Calculated properties

WS3 (space group Pm-3m), vanadium incorporated on the tungsten sublattice, on 1 of 8 sublattice sites by PBEsol (remark: doubtful) => cell spin magnetic moment 0.996 μB
Hf2GeSi3N8 (space group Pm) by HSE06@PBE => computed energy gap 3.47 eV
TaTiMo10 (space group I4/mmm) by TPSS (remark: doubtful: it includes the strain energy of another functional's geometry) => ΔE_mix vs. P4/mmm TiMo5 and P4/mmm TaMo5 -4.403 meV per atom
Zr3Hf2N5(010) surface (space group Immm), 4.5 Å thin film by PBE => vacuum work function 2.55 eV